{"compound": "the transition state of the gas-phase oxidative addition Ir(C2H4)Cp + H2O → IrH(C2H4)Cp(OH)", "system": "singlet path", "method": "ωB97X-D3(BJ)", "r_O–H (breaking bond) [Å]": 1.37, "order of the breaking oxygen-hydrogen bond from Mayer analysis": 0.36, "length of the forming Ir–O bond [Å]": 2.13, "Mayer bond index for the forming Ir-O bond": 0.50, "length of the forming Ir–H bond [Å]": 1.63, "Mayer bond index for the forming Ir-H bond": 0.59}
{"compound": "wz-GaN:Be,Si with 16.7% Be and 16.7% Si as percentages of all cation sites", "system": "stress-free, one quasi-random Ga32Be8Si8N48 cell", "method": "r²SCAN+rVV10", "remark": "not checked against measurements", "k_t² [%]": 1.0}
{"compound": "isolated neutral Fe–W diatomic system", "system": "lowest electronic state found, classical scattering by the repulsive part of the potential, by centre-of-mass energy", "method": "scalar-relativistic LDA", "remark": "not checked against measurements", "transport cross-section σtr at E = 100 eV [Å²]": 3.78, "transport cross-section σtr at E = 300 eV [Å²]": 2.56, "transport cross-section σtr at E = 1000 eV [Å²]": 1.52, "transport cross-section σtr at E = 3000 eV [Å²]": 0.852}
{"compound": "Si₃N₄ (amorphous, surface F: 4.3 nm⁻², surface NH: 4.3 nm⁻²)", "system": "etch step (*N)2SiF2 + HF(g) → (*N)SiF3 + *NH (HF breaking the Si-N back bond; once the site has reacted with 1 HF), at the Si that starts bonded to F at 1.58, F at 1.58, N at 1.72 and N at 1.74 Å, whose 1.72 Å bond breaks, 1.16 nm² cell", "method": "r²SCAN+rVV10", "remark": "this method missed its lab check on barriers; its edge-sharing tetrahedra may be unusually reactive; one patch of a glass that a learned potential made; one site of one small amorphous model; the surface is metastable, as it has a lower form", "barrier height ΔE‡ above the adsorbed pre-reaction complex [eV]": 1.06, "transition-state energy relative to the separated reactants [eV]": 0.62, "backward activation energy Ea,b [eV]": 1.71}